Simulation summary

| compound | symmetry | case | theory | remark | result |
|---|---|---|---|---|---|
| magnesium cadmium sulfide (MgCdS2) | P3m1 | manganese-on-cadmium substitution (site 2 of 3), 1 out of 9 | LDA | doubtful: it includes the strain energy of another functional's geometry | substitution energy 0.22 eV |
| HfVF6 | Fm-3m | - | QSGW | doubtful | calculated widest gap near the Fermi level 7.034 eV |
| platinum bismuth selenide (PtBiSe) | P2_13 | antimony-on-bismuth substitution, 1 out of 8 | rev-vdW-DF2 | - | density of states within about 0.4 eV of the Fermi level 0.429 states/eV per atom |
| In3Ga5P7As | Pmm2 | neutral indium vacancy (site 1 of 3), 32-site supercell | OFR2 | doubtful: the moment doesn't fit the electron count, so bands are partly filled on this k-mesh | calculated widest gap near the Fermi level 0.573 eV; calculated gap between filled and empty levels 0.000 eV |
| Ca-Cu-Ga compound Ca3Cu7Ga2 | C2/m | germanium-on-gallium substitution, 1 out of 6 | r2SCAN | - | lattice constant a 9.129 Å; lattice constant b 5.279 Å; lattice constant c 8.763 Å; mean distance from the doped site to its 6 nearest neighbours 2.518 Å; change in volume per atom 0.223 % |
| ZrPo(10-10) | P6_3/mmc | 13.0 Å thin film | r2SCAN | - | work function 3.64 eV |
| Ba-Au-Ag-Zn compound Ba2Au6AgZn | C2/m | (010) slab, 10.3 Å thin film | HSE06 | doubtful: it includes the strain energy of another functional's geometry | surface energy 0.59 J/m2 |
| Mg-Pd-Sn compound Mg2Pd3Sn2 | R3m | - | PET-OMat-S (machine-learned potential) | - | lowest optical phonon at the zone centre (negative if imaginary) 64.01 cm⁻¹ |